[PET-MAD (a learned potential)] (20-21) grain boundary of ruthenium: γGB = 0.824 J/m², excess volume = 0.114 angstrom